First-principles data

* Sc2Te3 (scandium(III) telluride) in R-3m: HSE06 computed least direct gap 1.93 eV, computed band gap with spin-orbit coupling 0.81 eV
* Y12Co35AlB24 in Cmmm: r2SCAN (remark: the magnetic order is undecided) net moment 0.02 μB/atom
* LaCu9Cd2 in P63/mmc: r2SCAN density 8.76 g/cm³, energy above competing phases 11 meV/atom, cohesive energy 3.53 eV/atom, states at Fermi level 0.38 per eV per atom
* Cs2ZnSnS4 in Fddd, (001) slab: r2SCAN+rVV10 surface energy 0.18 J/m2